First-principles data

GGA-PBE predicts that ordered MgS0.25Se0.75 (R3m, #160) has a unit-cell edge length a of 4.184 Å, a unit-cell parameter c of 41.06 Å, a calculated density of 2.930 g/cm³ and a nearest-neighbor distance averaged over all atoms of 2.543 Å.